bare Pt(111), ordered monolayer of the sulfonic acid C12H26O3S (R-SO3H → RSO3* + ½ H2, R = dodecyl) / rev-vdW-DF2 (remark: this kind of calculation missed its lab check; at one density or more, includes a rearrangement of the surface) / packing density with the lowest energy per molecule (out of 3.75, 4.28 and 5) 3.75 molecules/nm²
clean rhenium (0001) surface, ordered monolayer of the carboxylic acid C5H10O2 (R-COOH → RCOO* + ½ H2, R = butyl) / rev-vdW-DF2 (remark: this kind of calculation missed its lab check) / packing density with the lowest energy per molecule (out of 3.81, 4.36 and 5.08) 4.36 molecules/nm²
pristine RuAl(110), ordered monolayer of the phosphonic acid C6H7O3P (R-PO(OH)2 → RPO3* + H2, R = phenyl) / r²SCAN+rVV10 on rev-vdW-DF2 geometries (remark: this kind of calculation missed its lab check; r2SCAN+rVV10's magnetism here may be an artefact; at one density or more, the molecules pull a cation off the surface, and may etch it) / packing density with the lowest energy per molecule (out of 3.19 and 3.99) 3.19 molecules/nm²
bare WC(0001), ending in W, ordered monolayer of the carboxylic acid C19H38O2 (R-COOH → RCOO* + ½ H2, R = octadecyl) / BEEF-vdW on rev-vdW-DF2 geometries (remark: this kind of calculation missed its lab check; at one density or more, a carboxylate has bent over, and binds through its carbon too) / packing density with the lowest energy per molecule (out of 3.9, 4.55 and 5.47) 3.90 molecules/nm²